Computed values

r2SCAN+rVV10 predicts that In4 cluster adsorbed on graphene (minimum-energy piled-up or vertical arrangement) has a shortest In-In distance within the cluster of 2.95 Å, a shortest distance to a surface C atom of 3.29 Å, a net Bader charge on the cluster of 0.42 e, a net Hirshfeld spin moment on the cluster of 2.2 μB and an adhesion energy against the free cluster frozen in this shape (positive if bound) of 0.71 eV.
r2SCAN+rVV10 gives a 5-atom In cluster on Ta(110) (lowest flat-lying form) a shortest In-In distance within the cluster of 2.93 Å, a shortest distance to a surface Ta atom of 2.91 Å, a net Bader charge on the cluster of -0.84 e, a net Hirshfeld spin moment on the cluster of 0.0 μB and an adhesion energy against the free cluster frozen in this shape (positive if bound) of 10.27 eV.
r2SCAN+rVV10 predicts that In_4 adsorbed on a 2D h-BN monolayer (minimum-energy piled-up or vertical arrangement) has a shortest In-In distance within the cluster of 2.88 Å, a shortest distance to a surface N atom of 3.31 Å, a net Bader charge on the cluster of 0.09 e, a net Hirshfeld spin moment on the cluster of 1.8 μB and an adhesion energy against the free cluster frozen in this shape (positive if bound) of 0.64 eV.
r2SCAN+rVV10 gives 3-atom In cluster on α-cristobalite SiO2(101) with 4.9 F per 100 Å² (minimum-energy piled-up or vertical arrangement) a shortest In-In distance within the cluster of 2.90 Å, a shortest distance to a surface O atom of 3.49 Å, a net Bader charge on the cluster of 0.13 e, a net Hirshfeld spin moment on the cluster of 2.9 μB and an adhesion energy against the free cluster frozen in this shape (positive if bound) of 0.39 eV.
GGA-PBEsol gives a 4-atom In cluster on bare Ta-terminated θ-TaN(0001) (lowest-energy structure lying parallel to the surface) a shortest In-In distance within the cluster of 2.92 Å, a shortest distance to a surface Ta atom of 2.85 Å, a net Bader charge on the cluster of -0.24 e, a net Hirshfeld spin moment on the cluster of 0.0 μB and an adhesion energy against the free cluster frozen in this shape (positive if bound) of 10.15 eV.
r2SCAN+rVV10 gives a 4-atom In cluster on Cu(100) (lowest flat-lying form) a shortest In-In distance within the cluster of 3.43 Å, a shortest distance to a surface Cu atom of 2.69 Å, a net Bader charge on the cluster of 0.98 e, a net Hirshfeld spin moment on the cluster of 0.0 μB and an adhesion energy against the free cluster frozen in this shape (positive if bound) of 8.48 eV.
RPBE predicts that In2 cluster on Co(0001) (lowest-energy structure lying parallel to the surface) has a shortest In-In distance within the cluster of 3.25 Å, a shortest distance to a surface Co atom of 2.75 Å, a net Bader charge on the cluster of 0.58 e, a net Hirshfeld spin moment on the cluster of 0.2 μB and an adhesion energy against the free cluster frozen in this shape (positive if bound) of 3.66 eV.
r2SCAN+rVV10 predicts that a 4-atom In cluster on Ru(0001), with a full layer of H in fcc hollows (lowest-energy structure lying parallel to the surface) has a shortest In-In distance within the cluster of 3.17 Å, a shortest distance to a surface H atom of 2.26 Å, a net Bader charge on the cluster of 1.60 e, a net Hirshfeld spin moment on the cluster of 0.0 μB and an adhesion energy against the free cluster frozen in this shape (positive if bound) of 6.24 eV.